First-principles data

Compound; Case; Functional; Remark; ⁷³Ge quadrupolar coupling constant [MHz]; net spin within the atom's Voronoi cell [electrons]
hexagonal germanium dioxide; Y atom occupying a Ge lattice site paired with a P atom occupying a Ge lattice site, charge +1, spin 1/2, about C1 symmetry, nucleus: Ge with 4 O at 1.73 to 1.81 Å, 1.81 Å from the atom with the most spin; r²SCAN on HSE06 geometries; a lower, rearranged state exists; -18.2; -0.010